monoclinic Sr₂Ca₂Mg₂P₂BiSb (Cm) | HSE | B0 41 GPa
hexagonal Ta₂SiC (P6₃/mmc) | HSE | B0 242 GPa
tetragonal Mg₃Ru₂Ag (P4/mmm) | GGA-PBEsol | B0 91 GPa
tetragonal Sr₃AsIBr₂ (P4/mmm) | GGA-PBEsol | B0 31 GPa